Computed values

[PBE0-D3(BJ)//ωB97X-D3(BJ)] reaction MoF2Cl(g) + e⁻ → MoFCl⁻(g) + F(g) (remark: not checked against measurements): thermodynamic threshold energy at 0 K = 3.32 eV
[PBE0-D3(BJ)//ωB97X-D3(BJ)] gas-phase dissociative electron attachment e⁻ + AsH2(OSiMe3) → AsH(OSiMe3) + H⁻ (remark: not checked against measurements): thermodynamic threshold energy at 0 K = 2.24 eV